First-principles data

At the WC level, the (10-10) surface of PdAuSb2 (P-3m1) (11.1 Å film) (remark: doubtful: it includes the strain energy of another functional's geometry) shows a surface energy of 0.67 J/m².

According to r2SCAN, the (010) monoclinic Ga5NPAs3 surface (Cm) (7.6 Å film) has a surface energy of 0.64 J/m².

At the SevenNet-l3i5 (machine-learned potential) level, the (100) tetragonal HfCoSi surface (P4/nmm) (5.5 Å film) shows a surface energy of 2.07 J/m².

According to r2SCAN, the (110) surface of Rh5Zn4Si (P4/mmm) (4.2 Å film) has a surface energy of 1.88 J/m².